Calculations on an O atom (neighbours Zn at 1.92 Å (which has 4 O), In at 2.08 Å (5 O), In at 2.08 Å (5 O); 3.91 Å from the defect) at an O vacancy (charge 0; the missing O was bonded to 2 In and 2 Zn; nearest metals In at 1.4 Å, Zn at 1.8 Å, In at 2.4 Å, Zn at 2.8 Å and In at 3.8 Å) in amorphous InGaZnO4 (1 eV broadening, energy scale calibrated to ZnO's measured peak) with LAK with a full core hole on r2SCAN geometries (remark: such values missed their lab check; a learned potential made the glass) yield a rising-edge energy at 0.25 Mb in the O K-edge absorption spectrum of 531.25 eV, a centroid energy of the O K-edge absorption spectrum between 528 and 548 eV of 538.31 eV, an O K-edge NEXAFS peak position (1st of 3) of 533.0 eV, a position of the 2nd of 3 oxygen K-edge absorption peaks of 535.0 eV and an O K-edge XAS peak energy E_peak (3rd of 3) of 539.7 eV.